DFT results

formula, space group, theory, result
TiGa3, Pm-3m, r2SCAN, interband part of Im ε(ω) at a photon energy of 3 eV 16; interband part of Im ε(ω) at a photon energy of 5 eV 19
ZrCo3Si2, P6/mmm, r2SCAN, interband part of Im ε(ω) at a photon energy of 0.5 eV 23; interband part of Im ε(ω) at a photon energy of 0.75 eV 25; interband part of Im ε(ω) at a photon energy of 1 eV 39; interband part of Im ε(ω) at a photon energy of 1.25 eV 33; interband part of Im ε(ω) at a photon energy of 1.5 eV 20; interband part of Im ε(ω) at a photon energy of 2 eV 19